Calculated properties

compound  symmetry  system  method  remark  result
NiSi2  Fm-3m  fluorite-type structure, in tension along [100], other stresses relaxed  r²SCAN  past the first instability in r2SCAN  ΔV/V_0 at 55% tensile strain 23.9 %; ΔV/V_0 at 57.5% tensile strain 25.4 %; ΔV/V_0 at 60% tensile strain 27.2 %; ΔV/V_0 at 62.5% tensile strain 28.8 %; ΔV/V_0 at 65% tensile strain 30.5 %; ΔV/V_0 at 67.5% tensile strain 32.2 %
tetragonal Al3Nb  I4/mmm, #139  D022 structure, in compression along [100], other stresses relaxed  r²SCAN  past the first instability in r2SCAN  change in volume when compressed to 12% strain -4.2 %; change in volume when compressed to 13% strain -4.1 %; change in volume when compressed to 14% strain -3.4 %
hexagonal WC  P-6m2, #187  WC-type structure, under a constant hydrostatic pressure of 4 GPa, in shear on (0001) along [1-100], other stresses relaxed, stress and strain counted from the hydrostatic state  r²SCAN  -  ΔV/V_0 at shear strain γ = 15.7% 1.7 %; ΔV/V_0 at shear strain γ = 17.5% 2.2 %; ΔV/V_0 at shear strain γ = 21% 3.2 %
Ru  P63/mmc  ordered alloy with Ca on 1 of 16 Ru sites, neutral Ru15Ca cell of symmetry P-6m2, in tension along [0001], other stresses relaxed  r²SCAN  run without spin, though a magnetic state lies lower at the highest stress  ΔV/V_0 at 1% tensile strain 0.5 %; ΔV/V_0 at 2.5% tensile strain 1.3 %; ΔV/V_0 at 5% tensile strain 2.7 %; ΔV/V_0 at 7.5% tensile strain 4.2 %; ΔV/V_0 at 10% tensile strain 5.7 %; ΔV/V_0 at 12.5% tensile strain 7.2 %